Calculations on the reaction SiH2(NEt2)2 → SiH2(NEt2)* + NEt2* (dissociative adsorption) on bare Ge(100), with buckled dimers (p(2×2)) (1.28 nm² cell) with r2SCAN+rVV10 yield a Si-Ge bond length of the newly formed bond in the product of 2.41 Å and a N-Ge bond length of the newly formed bond in the product of 1.88 Å.